When HfCl3 adsorbed on the Si-terminated HfSi(210) surface (b < c < a) is calculated with rev-vdW-DF2 (remark: this method missed its lab check on binding energies), the harmonic ΔG_ads at 200 °C, 10 Pa is -2.45 eV, the harmonic ΔG_ads at 300 °C, 10 Pa is -2.17 eV and the harmonic ΔG_ads at 400 °C, 10 Pa is -1.90 eV. We ran r2SCAN+rVV10//rev-vdW-DF2 on chd adsorbed on Si-terminated TiSi(210) (axes b < c < a) (chd: 1,3-cyclohexadiene) (remark: the same calculation in rev-vdW-DF2 missed its lab check on binding energies) and found that its harmonic ΔG_ads at 200 °C, 10 Pa is 0.11 eV, its harmonic ΔG_ads at 300 °C, 10 Pa is 0.39 eV and its harmonic ΔG_ads at 400 °C, 10 Pa is 0.66 eV. We ran r2SCAN+rVV10//rev-vdW-DF2 on SiBr2Cl2 on (131)-oriented C54 TiSi2 with a mixed Si/Ti terminating layer (crystal axes chosen so that a < b < c) (remark: the same calculation in rev-vdW-DF2 missed its lab check on binding energies; some starts fell apart, so it may be short-lived) and found that its harmonic ΔG_ads at 200 °C, 10 Pa is 0.42 eV, its harmonic ΔG_ads at 300 °C, 10 Pa is 0.68 eV and its harmonic ΔG_ads at 400 °C, 10 Pa is 0.93 eV. When Ir(EtCp)(cod) adsorbed on Ir(211) (cod: 1,5-cyclooctadiene) is calculated with optB88-vdW//rev-vdW-DF2 (remark: the same calculation in rev-vdW-DF2 missed its lab check on binding energies), the harmonic ΔG_ads at 200 °C, 10 Pa is -2.63 eV, the harmonic ΔG_ads at 300 °C, 10 Pa is -2.29 eV and the harmonic ΔG_ads at 400 °C, 10 Pa is -1.96 eV. We ran optB88-vdW//rev-vdW-DF2 on SiF2I2 adspecies on the Si termination of NbSi2(10-12) (remark: the same calculation in rev-vdW-DF2 missed its lab check on binding energies) and found that its harmonic ΔG_ads at 200 °C, 10 Pa is 0.71 eV, its harmonic ΔG_ads at 300 °C, 10 Pa is 0.96 eV and its harmonic ΔG_ads at 400 °C, 10 Pa is 1.22 eV. We ran optB88-vdW//rev-vdW-DF2 on CH2CNH adsorbed on the Rh(111) surface (remark: the same calculation in rev-vdW-DF2 missed its lab check on binding energies) and found that its harmonic ΔG_ads at 200 °C, 10 Pa is -0.85 eV, its harmonic ΔG_ads at 300 °C, 10 Pa is -0.56 eV and its harmonic ΔG_ads at 400 °C, 10 Pa is -0.28 eV. We ran optB88-vdW//rev-vdW-DF2 on WOCl4 adsorbed on the W(110) surface (remark: the same calculation in rev-vdW-DF2 missed its lab check on binding energies; some starts fell apart, so it may be short-lived) and found that its harmonic ΔG_ads at 200 °C, 10 Pa is -3.24 eV, its harmonic ΔG_ads at 300 °C, 10 Pa is -2.96 eV and its harmonic ΔG_ads at 400 °C, 10 Pa is -2.69 eV. When RuO4 adsorbed on the Ru(10-15) surface is calculated with RPBE//rev-vdW-DF2 (remark: the same calculation in rev-vdW-DF2 missed its lab check on binding energies), the harmonic ΔG_ads at 200 °C, 10 Pa is -3.35 eV, the harmonic ΔG_ads at 300 °C, 10 Pa is -3.08 eV and the harmonic ΔG_ads at 400 °C, 10 Pa is -2.82 eV. We ran optB88-vdW//rev-vdW-DF2 on SiBr3CH3 adspecies on the Si termination of Mo3Si(110) (remark: the same calculation in rev-vdW-DF2 missed its lab check on binding energies; an adsorbed state has a lower form, perhaps behind a barrier) and found that its harmonic ΔG_ads at 200 °C, 10 Pa is 0.57 eV, its harmonic ΔG_ads at 300 °C, 10 Pa is 0.82 eV and its harmonic ΔG_ads at 400 °C, 10 Pa is 1.08 eV. When MoO2Br adsorbed on Mo(110) is calculated with rev-vdW-DF2 (remark: this method missed its lab check on binding energies; some starts fell apart, so it may be short-lived), the harmonic ΔG_ads at 200 °C, 10 Pa is -4.14 eV, the harmonic ΔG_ads at 300 °C, 10 Pa is -3.84 eV and the harmonic ΔG_ads at 400 °C, 10 Pa is -3.54 eV. We ran r2SCAN+rVV10//rev-vdW-DF2 on Al(CH3CH(CH2)CH3)2Cp adsorbed on Al-terminated θ-CuAl2(001) (remark: the same calculation in rev-vdW-DF2 missed its lab check on binding energies) and found that its harmonic ΔG_ads at 200 °C, 10 Pa is 0.19 eV, its harmonic ΔG_ads at 300 °C, 10 Pa is 0.50 eV and its harmonic ΔG_ads at 400 °C, 10 Pa is 0.82 eV. When CH3OH/Al3Sc(111) with mixed Al/Sc termination is calculated with RPBE//rev-vdW-DF2 (remark: the same calculation in rev-vdW-DF2 missed its lab check on binding energies), the harmonic ΔG_ads at 200 °C, 10 Pa is 0.73 eV, the harmonic ΔG_ads at 300 °C, 10 Pa is 0.96 eV and the harmonic ΔG_ads at 400 °C, 10 Pa is 1.18 eV.